Calculated properties

When orthorhombic strontium cadmium oxide (Sr2CdO3) in Immm (lattice fixed to that of Ca2CdO3) is calculated with HSE06, the computed smallest direct gap is 4.431 eV.
When hexagonal Zr2N2Se in P63/mmc (12 GPa) is calculated with SevenNet-0 (machine-learned potential) (remark: without LO-TO splitting), the highest zone-center phonon is 525 cm⁻¹.